Formula  Symmetry  System  Functional  Specific surface energy [J/m²]
Ca3Sn(10-10) surface  P6_3/m  film 12.4 angstroms in thickness  r²SCAN+D3(BJ)  0.8